Relaxed structures from a DFT study of Se on Si's site near the interface of pseudomorphic Si0.75Ge0.25 on Si(001)

They can include metastable forms and reference structures, such as a clean host or a free molecule. Learned potentials proposed many of the starting structures, and made any amorphous part.

A periodic cell (Ge30SeSi209), relaxed in r2SCAN:
240
Lattice="12.174 0 0 0 12.174 0 0 0 32.9198" pbc="T T T"
Si 7.908 0.596 0.694
Si 11.555 1.851 0.698
Si 3.027 3.032 0.717
Si 6.672 4.284 0.697
Ge 10.336 5.473 0.718
Si 1.821 6.683 0.712
Si 5.461 7.922 0.714
Ge 9.111 9.129 0.718
Ge 0.619 10.306 0.695
Si 4.261 11.562 0.722
Ge 0.013 0.025 2.09
Si 3.658 1.216 2.083
Ge 7.309 2.442 2.087
Si 10.967 3.633 2.108
Si 2.404 4.852 2.066
Si 6.104 6.108 2.061
Si 9.749 7.308 2.123
Si 1.229 8.48 2.11
Si 4.856 9.738 2.092
Si 8.473 10.976 2.09
Ge 4.249 5.498 3.441
Si 7.912 6.71 3.44
Si 1.865 0.61 3.469
Si 5.47 1.798 3.462
Si 9.164 3.03 3.478
Si 0.603 4.276 3.462
Si 11.582 7.895 3.477
Si 3.04 9.136 3.468
Si 6.673 10.354 3.462
Ge 10.309 11.567 3.497
Si 6.096 0.005 4.839
Si 3.62 7.323 4.842
Si 7.305 8.521 4.79
Si 10.982 9.713 4.829
Si 2.473 10.976 4.826
Si 9.73 1.245 4.891
Ge 1.22 2.437 4.867
Ge 4.877 3.629 4.875
Ge 8.541 4.881 4.852
Si 0.013 6.081 4.856
Si 7.899 0.643 6.219
Si 10.393 5.468 6.247
Si 1.833 6.687 6.224
Ge 5.491 7.892 6.201
Ge 9.147 9.085 6.2
Ge 0.63 10.369 6.222
Si 4.271 11.618 6.2
Si 11.549 1.826 6.265
Si 3.042 3.053 6.28
Si 6.717 4.257 6.257
Si 0.017 0.031 7.64
Si 3.673 1.23 7.615
Si 7.32 2.445 7.612
Si 10.979 3.654 7.627
Si 2.449 4.884 7.618
Si 6.101 6.064 7.614
Si 9.742 7.256 7.613
Si 1.228 8.505 7.583
Ge 4.9 9.793 7.598
Ge 8.556 10.982 7.608
Si 1.854 0.633 8.985
Si 5.497 1.861 8.972
Si 9.149 3.033 8.98
Si 0.634 4.271 8.99
Si 4.287 5.459 8.974
Si 7.926 6.658 8.965
Ge 11.575 7.921 8.998
Ge 3.028 9.15 8.998
Si 6.732 10.365 8.997
Si 10.393 11.58 9.018
Si 1.277 2.461 10.347
Si 8.524 4.849 10.332
Ge 6.145 0.04 10.371
Si 9.75 1.221 10.357
Si 4.903 3.664 10.36
Si 0.055 6.081 10.373
Ge 3.692 7.277 10.401
Ge 7.342 8.513 10.366
Si 10.977 9.768 10.404
Si 2.411 10.995 10.372
Ge 11.61 1.809 11.727
Si 3.08 3.077 11.724
Si 6.736 4.258 11.726
Ge 10.351 5.515 11.719
Si 7.976 0.645 11.787
Si 1.84 6.679 11.778
Si 5.535 7.881 11.786
Si 9.162 9.169 11.771
Si 0.634 10.354 11.757
Ge 4.259 11.588 11.76
Si 3.671 1.284 13.111
Si 7.36 2.477 13.13
Si 2.488 4.871 13.131
Si 6.169 6.062 13.123
Si 9.727 7.34 13.124
Si 1.283 8.537 13.104
Si 8.552 10.982 13.144
Si 0.041 12.154 13.141
Ge 10.982 3.668 13.163
Ge 4.933 9.721 13.181
Si 1.875 0.639 14.449
Ge 5.52 1.839 14.527
Si 9.13 3.101 14.549
Si 0.681 4.26 14.501
Si 4.345 5.451 14.464
Si 7.952 6.711 14.529
Ge 11.59 7.959 14.474
Si 3.061 9.115 14.533
Si 10.379 11.583 14.496
Si 6.78 10.36 14.571
Si 3.79 7.27 15.822
Si 2.513 11.032 15.811
Ge 9.734 1.232 15.905
Ge 1.253 2.427 15.909
Si 4.909 3.69 15.921
Si 8.555 4.918 15.935
Ge 0.014 6.075 15.891
Si 7.366 8.515 15.927
Si 10.94 9.772 15.88
Si 6.104 12.158 15.928
Si 1.972 6.568 17.125
Si 0.608 10.526 17.092
Si 7.902 0.6 17.304
Si 11.575 1.825 17.304
Si 3.095 3.059 17.293
Si 6.725 4.296 17.292
Si 10.375 5.503 17.337
Si 5.522 7.979 17.289
Si 9.193 9.129 17.312
Si 4.303 11.52 17.289
Se 2.081 8.819 17.978
Si 3.68 1.198 18.626
Si 7.308 2.445 18.646
Si 6.156 6.146 18.64
Si 10.97 3.652 18.668
Si 2.462 4.872 18.681
Si 9.961 7.381 18.725
Si 4.778 9.702 18.734
Si 8.543 10.956 18.657
Si 0.004 12.167 18.672
Si 1.838 0.602 19.993
Si 5.479 1.824 20.009
Si 9.13 3.042 20.019
Si 0.608 4.274 20.04
Si 4.3 5.507 20.002
Si 8.016 6.744 20.014
Si 6.687 10.341 19.953
Si 10.352 11.542 20.032
Si 11.77 7.98 20.277
Si 1.991 8.781 20.298
Si 2.284 10.895 21.347
Si 6.064 12.141 21.343
Si 9.719 1.203 21.376
Si 1.204 2.419 21.374
Si 4.852 3.653 21.365
Si 8.508 4.873 21.372
Si 3.496 7.267 21.35
Si 7.264 8.538 21.353
Si 12.142 6.025 21.495
Si 10.882 9.763 21.493
Si 7.872 0.594 22.727
Si 11.539 1.821 22.743
Si 3.027 3.026 22.732
Si 6.671 4.261 22.723
Si 5.382 7.932 22.659
Si 4.2 11.486 22.657
Si 10.291 5.441 22.788
Si 1.798 6.602 22.836
Si 9.038 9.13 22.782
Si 0.524 10.398 22.833
Si 3.613 1.16 24.045
Si 6.022 6.1 24.046
Si 7.275 2.426 24.084
Si 10.92 3.623 24.13
Si 9.695 7.299 24.112
Si 1.181 8.508 24.11
Si 4.828 9.724 24.079
Si 8.47 10.967 24.125
Si 12.118 0.037 24.17
Si 2.415 4.797 24.166
Si 5.438 1.793 25.423
Si 7.852 6.692 25.439
Si 1.809 0.613 25.471
Si 9.088 3.019 25.472
Si 0.569 4.228 25.495
Si 4.249 5.459 25.467
Si 11.528 7.904 25.469
Si 3.013 9.119 25.456
Si 6.644 10.343 25.461
Si 10.291 11.571 25.495
Si 4.852 3.622 26.806
Si 8.476 4.862 26.806
Si 12.143 6.078 26.828
Si 3.628 7.293 26.814
Si 7.269 8.515 26.812
Si 10.925 9.734 26.828
Si 2.41 10.949 26.818
Si 6.045 12.167 26.819
Si 9.692 1.213 26.855
Si 1.196 2.419 26.852
Si 7.865 0.597 28.194
Si 11.538 1.814 28.198
Si 3.031 3.041 28.186
Si 6.668 4.236 28.177
Si 10.308 5.468 28.172
Si 1.804 6.691 28.177
Si 5.451 7.902 28.175
Si 9.097 9.122 28.178
Si 0.585 10.343 28.178
Si 4.229 11.561 28.186
Si 3.633 1.216 29.549
Si 10.933 3.651 29.545
Si 2.422 4.871 29.539
Si 6.058 6.072 29.53
Si 9.71 7.294 29.533
Si 1.203 8.519 29.537
Si 4.852 9.729 29.533
Si 8.495 10.948 29.544
Si 12.157 12.164 29.547
Si 7.276 2.424 29.553
Si 1.81 0.605 30.906
Si 5.454 1.822 30.918
Si 9.108 3.032 30.903
Si 0.598 4.262 30.896
Si 4.241 5.477 30.908
Si 7.883 6.686 30.889
Si 11.545 7.902 30.882
Si 3.036 9.121 30.897
Si 6.671 10.34 30.9
Si 10.33 11.562 30.896
Si 8.484 4.862 32.246
Si 7.263 8.507 32.249
Si 10.941 9.728 32.229
Si 2.462 10.958 32.249
Si 9.732 1.213 32.267
Si 1.207 2.437 32.261
Si 4.844 3.652 32.274
Si 0.008 6.095 32.25
Si 3.64 7.303 32.273
Si 6.076 12.166 32.269

A periodic cell (Ge30SeSi209, charge +2), relaxed in HSE06:
240
Lattice="12.174 0 0 0 12.174 0 0 0 32.9198" pbc="T T T"
Si 7.914 0.599 0.687
Si 11.564 1.855 0.692
Si 3.037 3.031 0.711
Si 6.679 4.288 0.689
Ge 10.343 5.474 0.715
Si 1.83 6.684 0.709
Si 5.469 7.927 0.706
Ge 9.12 9.135 0.714
Ge 0.63 10.308 0.691
Si 4.27 11.565 0.716
Ge 0.013 0.026 2.087
Si 3.659 1.216 2.079
Ge 7.31 2.444 2.082
Si 10.97 3.632 2.105
Si 2.406 4.849 2.059
Si 6.107 6.111 2.053
Si 9.752 7.31 2.12
Si 1.231 8.478 2.108
Si 4.856 9.739 2.086
Si 8.469 10.98 2.087
Ge 4.249 5.497 3.435
Si 7.911 6.711 3.434
Si 1.865 0.611 3.465
Si 5.469 1.797 3.459
Si 9.164 3.029 3.475
Si 0.603 4.276 3.458
Si 11.582 7.893 3.475
Si 3.04 9.136 3.464
Si 6.668 10.354 3.459
Ge 10.305 11.569 3.495
Si 6.088 0.004 4.836
Si 3.61 7.319 4.837
Si 7.295 8.517 4.785
Si 10.974 9.709 4.824
Si 2.468 10.976 4.82
Si 9.719 1.246 4.893
Ge 1.209 2.435 4.867
Ge 4.869 3.626 4.874
Ge 8.533 4.879 4.85
Si 0.005 6.077 4.854
Si 7.886 0.643 6.219
Si 10.384 5.464 6.248
Si 1.822 6.682 6.22
Ge 5.479 7.882 6.2
Ge 9.135 9.079 6.197
Ge 0.621 10.37 6.217
Si 4.261 11.619 6.196
Si 11.533 1.827 6.269
Si 3.03 3.05 6.282
Si 6.708 4.252 6.26
Si 0 0.03 7.639
Si 3.658 1.226 7.616
Si 7.303 2.44 7.617
Si 10.957 3.651 7.636
Si 2.428 4.878 7.619
Si 6.079 6.05 7.62
Si 9.721 7.246 7.613
Si 1.208 8.498 7.574
Ge 4.883 9.787 7.591
Ge 8.541 10.977 7.607
Si 1.834 0.633 8.982
Si 5.477 1.856 8.975
Si 9.124 3.03 8.992
Si 0.613 4.266 8.994
Si 4.261 5.441 8.982
Si 7.903 6.646 8.967
Ge 11.554 7.916 8.994
Ge 3.006 9.145 8.99
Si 6.712 10.356 8.993
Si 10.377 11.578 9.018
Si 8.48 4.842 10.347
Ge 6.122 0.028 10.37
Si 9.731 1.214 10.363
Si 1.256 2.455 10.351
Si 4.866 3.644 10.378
Si 0.026 6.076 10.374
Ge 3.66 7.268 10.396
Ge 7.315 8.502 10.367
Si 10.951 9.763 10.402
Si 2.376 10.988 10.362
Ge 11.593 1.8 11.737
Si 6.684 4.256 11.748
Ge 10.318 5.508 11.722
Ge 4.22 11.582 11.749
Si 7.955 0.63 11.784
Si 3.043 3.053 11.754
Si 1.81 6.669 11.779
Si 5.499 7.87 11.784
Si 9.136 9.163 11.768
Si 0.606 10.346 11.755
Si 3.613 1.239 13.142
Si 7.323 2.455 13.119
Si 2.448 4.866 13.139
Si 9.685 7.335 13.124
Si 1.242 8.525 13.1
Si 8.53 10.969 13.148
Ge 10.952 3.663 13.169
Si 6.095 6.064 13.152
Ge 4.888 9.716 13.167
Si 0.01 12.132 13.152
Si 1.819 0.579 14.508
Ge 5.477 1.833 14.518
Si 9.091 3.074 14.531
Si 0.655 4.25 14.511
Si 4.262 5.467 14.518
Si 7.905 6.7 14.521
Ge 11.554 7.948 14.477
Si 3.019 9.105 14.525
Si 6.732 10.362 14.545
Si 10.355 11.567 14.509
Ge 9.708 1.221 15.906
Ge 1.23 2.417 15.918
Si 4.879 3.683 15.918
Si 8.505 4.886 15.899
Ge 12.152 6.073 15.905
Si 3.688 7.316 15.885
Si 7.313 8.524 15.888
Si 10.914 9.749 15.902
Si 2.467 10.942 15.881
Si 6.089 12.157 15.914
Si 1.898 6.584 17.218
Si 0.566 10.476 17.188
Si 7.873 0.599 17.304
Si 11.552 1.825 17.3
Si 3.079 3.057 17.287
Si 6.7 4.271 17.277
Si 10.317 5.44 17.294
Si 5.499 7.911 17.266
Si 9.112 9.137 17.28
Si 4.257 11.579 17.27
Si 3.665 1.227 18.649
Si 7.296 2.442 18.646
Si 6.103 6.094 18.64
Si 9.72 7.294 18.613
Se 1.224 8.531 18.645
Si 4.885 9.747 18.607
Si 12.161 0.017 18.69
Si 10.943 3.637 18.668
Si 2.456 4.849 18.698
Si 8.497 10.951 18.65
Si 1.837 0.628 20.009
Si 5.483 1.829 20.017
Si 9.116 3.036 20.02
Si 0.601 4.247 20.014
Si 4.294 5.476 20.02
Si 7.915 6.698 20.024
Si 6.684 10.345 20.027
Si 10.318 11.566 20.014
Si 11.455 7.874 20.095
Si 3.155 9.171 20.097
Si 6.087 0.005 21.377
Si 9.731 1.218 21.384
Si 1.217 2.435 21.388
Si 4.875 3.647 21.386
Si 8.518 4.865 21.376
Si 0.024 6.059 21.396
Si 3.653 7.271 21.396
Si 7.301 8.521 21.378
Si 10.954 9.773 21.393
Si 2.415 10.989 21.393
Si 7.91 0.605 22.743
Si 11.56 1.825 22.738
Si 3.045 3.046 22.74
Si 6.698 4.26 22.743
Si 10.336 5.481 22.739
Si 5.483 7.921 22.747
Si 9.122 9.121 22.745
Si 4.271 11.565 22.742
Si 1.827 6.699 22.762
Si 0.608 10.349 22.759
Si 12.17 0.009 24.107
Si 3.647 1.219 24.099
Si 7.305 2.432 24.1
Si 10.959 3.653 24.098
Si 2.436 4.863 24.108
Si 6.083 6.083 24.101
Si 9.739 7.303 24.105
Si 1.216 8.525 24.115
Si 4.868 9.741 24.105
Si 8.524 10.958 24.102
Si 1.825 0.612 25.462
Si 5.478 1.823 25.456
Si 9.129 3.044 25.457
Si 0.606 4.263 25.463
Si 4.261 5.478 25.462
Si 7.91 6.695 25.46
Si 11.561 7.913 25.468
Si 3.045 9.134 25.466
Si 6.698 10.345 25.461
Si 10.347 11.566 25.465
Si 6.086 -0.001 26.817
Si 9.74 1.222 26.822
Si 1.217 2.438 26.822
Si 4.868 3.648 26.816
Si 8.517 4.866 26.818
Si 12.171 6.087 26.824
Si 3.651 7.304 26.819
Si 7.306 8.52 26.82
Si 10.956 9.742 26.824
Si 2.435 10.961 26.821
Si 7.91 0.61 28.176
Si 11.566 1.83 28.182
Si 3.045 3.045 28.178
Si 6.691 4.256 28.177
Si 10.342 5.474 28.178
Si 1.826 6.699 28.178
Si 5.479 7.91 28.173
Si 9.129 9.132 28.18
Si 0.611 10.35 28.178
Si 4.261 11.567 28.18
Si 0.005 0.002 29.535
Si 3.652 1.221 29.539
Si 7.298 2.431 29.539
Si 10.955 3.654 29.544
Si 2.437 4.873 29.535
Si 6.078 6.082 29.533
Si 9.732 7.301 29.532
Si 1.221 8.525 29.537
Si 4.872 9.735 29.529
Si 8.52 10.961 29.538
Si 1.829 0.61 30.898
Si 5.474 1.827 30.906
Si 9.123 3.039 30.896
Si 0.615 4.265 30.895
Si 4.255 5.48 30.903
Si 7.901 6.696 30.887
Si 11.563 7.908 30.881
Si 3.054 9.125 30.893
Si 6.691 10.35 30.892
Si 10.351 11.574 30.89
Si 8.494 4.866 32.239
Si 0.019 6.098 32.248
Si 7.274 8.515 32.243
Si 10.953 9.735 32.222
Si 2.475 10.961 32.242
Si 9.742 1.218 32.261
Si 1.22 2.438 32.256
Si 4.856 3.654 32.266
Si 3.65 7.304 32.269
Si 6.086 12.171 32.261

A periodic cell (Ge30SeSi209, charge +1, net moment 1 μB), relaxed in HSE06:
240
Lattice="12.174 0 0 0 12.174 0 0 0 32.9198" pbc="T T T"
Si 7.914 0.599 0.686
Si 11.563 1.855 0.692
Si 3.037 3.031 0.71
Si 6.679 4.288 0.688
Ge 10.343 5.475 0.714
Si 1.829 6.684 0.708
Si 5.468 7.927 0.706
Ge 9.12 9.135 0.714
Ge 0.63 10.307 0.69
Si 4.27 11.565 0.715
Ge 0.013 0.026 2.087
Si 3.659 1.215 2.079
Ge 7.31 2.444 2.081
Si 10.969 3.632 2.105
Si 2.405 4.849 2.059
Si 6.106 6.11 2.052
Si 9.752 7.31 2.12
Si 1.231 8.478 2.108
Si 4.856 9.739 2.086
Si 8.47 10.98 2.087
Ge 4.248 5.497 3.435
Si 7.911 6.711 3.434
Si 1.865 0.611 3.465
Si 5.469 1.797 3.459
Si 9.164 3.03 3.476
Si 0.603 4.277 3.458
Si 11.582 7.894 3.475
Si 3.04 9.137 3.464
Si 6.668 10.355 3.459
Ge 10.305 11.57 3.496
Si 6.088 0.004 4.837
Si 3.61 7.32 4.838
Si 7.295 8.518 4.785
Si 10.975 9.709 4.826
Si 2.468 10.976 4.821
Si 9.719 1.246 4.894
Ge 1.209 2.436 4.867
Ge 4.869 3.627 4.875
Ge 8.533 4.88 4.851
Si 0.005 6.078 4.854
Si 7.886 0.644 6.221
Si 10.384 5.465 6.25
Si 1.822 6.683 6.222
Ge 5.48 7.885 6.2
Ge 9.135 9.079 6.199
Ge 0.621 10.371 6.22
Si 4.261 11.62 6.197
Si 11.533 1.827 6.27
Si 3.029 3.051 6.283
Si 6.708 4.253 6.261
Si 0 0.031 7.641
Si 3.656 1.228 7.616
Si 7.304 2.442 7.618
Si 10.958 3.652 7.637
Si 2.429 4.88 7.621
Si 6.08 6.053 7.621
Si 9.722 7.247 7.615
Si 1.208 8.499 7.578
Ge 4.883 9.789 7.594
Ge 8.541 10.978 7.609
Si 1.834 0.634 8.986
Si 5.475 1.859 8.975
Si 9.126 3.031 8.993
Si 0.614 4.268 8.997
Si 4.262 5.446 8.983
Si 7.904 6.647 8.97
Ge 11.554 7.918 8.998
Ge 3.006 9.147 8.995
Si 6.712 10.358 8.996
Si 10.377 11.578 9.021
Si 8.485 4.843 10.349
Ge 6.118 0.032 10.37
Si 9.731 1.215 10.364
Si 1.256 2.457 10.354
Si 4.868 3.649 10.377
Si 0.027 6.078 10.379
Ge 3.66 7.27 10.402
Ge 7.316 8.504 10.371
Si 10.952 9.764 10.407
Si 2.376 10.99 10.367
Ge 11.592 1.798 11.739
Si 6.688 4.257 11.747
Ge 10.319 5.51 11.727
Si 7.95 0.634 11.782
Si 3.046 3.062 11.752
Si 1.81 6.673 11.786
Si 5.5 7.872 11.789
Si 9.136 9.165 11.773
Si 0.607 10.346 11.761
Ge 4.22 11.584 11.755
Si 3.614 1.249 13.138
Si 7.323 2.458 13.122
Si 2.449 4.869 13.145
Si 9.691 7.339 13.131
Si 1.241 8.527 13.111
Si 8.524 10.975 13.144
Ge 10.954 3.661 13.172
Si 6.099 6.063 13.152
Ge 4.885 9.716 13.174
Si 0.011 12.134 13.157
Si 1.827 0.585 14.506
Ge 5.476 1.835 14.521
Si 9.091 3.076 14.535
Si 0.653 4.255 14.517
Si 4.267 5.473 14.519
Si 7.906 6.703 14.524
Ge 11.553 7.952 14.492
Si 3.019 9.107 14.538
Si 6.732 10.363 14.547
Si 10.348 11.567 14.506
Ge 9.713 1.223 15.909
Ge 1.23 2.418 15.921
Si 4.875 3.684 15.922
Si 8.507 4.89 15.904
Ge 12.166 6.074 15.914
Si 3.685 7.307 15.889
Si 7.315 8.525 15.894
Si 10.916 9.767 15.901
Si 2.458 10.954 15.878
Si 6.087 12.156 15.918
Si 1.913 6.572 17.224
Si 0.557 10.514 17.166
Si 7.876 0.599 17.305
Si 11.551 1.837 17.309
Si 3.081 3.047 17.296
Si 6.699 4.273 17.279
Si 10.317 5.458 17.296
Si 5.496 7.912 17.265
Si 9.12 9.138 17.279
Si 4.256 11.564 17.269
Si 3.667 1.212 18.648
Si 7.296 2.442 18.646
Si 6.094 6.093 18.642
Si 9.721 7.301 18.624
Se 1.224 8.528 18.647
Si 4.884 9.74 18.615
Si 12.162 0.027 18.678
Si 10.94 3.653 18.667
Si 2.456 4.84 18.692
Si 8.507 10.952 18.652
Si 1.835 0.62 20.009
Si 5.482 1.825 20.015
Si 9.118 3.038 20.018
Si 0.602 4.251 20.017
Si 4.285 5.472 20.021
Si 7.913 6.697 20.017
Si 6.687 10.343 20.019
Si 10.331 11.565 20.013
Si 11.441 7.864 20.112
Si 3.166 9.162 20.102
Si 6.086 0 21.373
Si 9.731 1.215 21.379
Si 1.217 2.432 21.381
Si 4.875 3.645 21.383
Si 8.52 4.867 21.373
Si 0.013 6.059 21.398
Si 3.658 7.274 21.395
Si 7.3 8.52 21.375
Si 10.948 9.762 21.391
Si 2.421 10.978 21.386
Si 7.909 0.602 22.739
Si 11.561 1.822 22.735
Si 3.043 3.045 22.736
Si 6.699 4.258 22.74
Si 10.339 5.472 22.741
Si 5.484 7.913 22.745
Si 9.121 9.125 22.742
Si 0.606 10.348 22.747
Si 4.265 11.565 22.737
Si 1.827 6.694 22.753
Si 12.17 0.003 24.102
Si 3.648 1.218 24.097
Si 7.305 2.43 24.098
Si 10.955 3.645 24.101
Si 2.435 4.863 24.104
Si 6.088 6.081 24.101
Si 9.739 7.301 24.098
Si 1.216 8.522 24.105
Si 4.867 9.739 24.098
Si 8.518 10.956 24.103
Si 1.824 0.61 25.458
Si 5.477 1.823 25.454
Si 9.128 3.037 25.459
Si 0.606 4.26 25.459
Si 4.261 5.476 25.459
Si 7.914 6.691 25.459
Si 11.562 7.911 25.46
Si 3.044 9.132 25.459
Si 6.692 10.345 25.459
Si 10.345 11.564 25.461
Si 9.738 1.216 26.822
Si 1.216 2.436 26.819
Si 4.869 3.648 26.815
Si 8.519 4.863 26.817
Si 12.171 6.085 26.819
Si 3.651 7.303 26.813
Si 7.305 8.518 26.815
Si 10.955 9.739 26.819
Si 2.434 10.959 26.816
Si 6.083 12.172 26.817
Si 7.907 0.606 28.176
Si 11.566 1.828 28.179
Si 3.045 3.044 28.175
Si 6.691 4.255 28.176
Si 10.344 5.472 28.176
Si 1.826 6.697 28.174
Si 5.478 7.908 28.169
Si 9.129 9.131 28.177
Si 0.61 10.348 28.174
Si 4.258 11.566 28.177
Si 0.004 0 29.533
Si 3.651 1.22 29.538
Si 7.298 2.43 29.538
Si 10.956 3.652 29.543
Si 2.436 4.872 29.532
Si 6.077 6.082 29.531
Si 9.732 7.299 29.529
Si 1.221 8.524 29.533
Si 4.872 9.734 29.526
Si 8.52 10.958 29.537
Si 1.827 0.609 30.897
Si 5.473 1.826 30.905
Si 9.123 3.038 30.895
Si 0.616 4.264 30.894
Si 4.255 5.479 30.901
Si 7.901 6.695 30.885
Si 11.563 7.907 30.879
Si 3.054 9.124 30.891
Si 6.69 10.348 30.89
Si 10.351 11.573 30.888
Si 8.493 4.866 32.238
Si 0.019 6.097 32.246
Si 7.273 8.514 32.242
Si 10.953 9.734 32.22
Si 2.475 10.96 32.241
Si 9.742 1.218 32.26
Si 1.22 2.437 32.255
Si 4.855 3.653 32.265
Si 3.649 7.304 32.268
Si 6.086 12.17 32.259
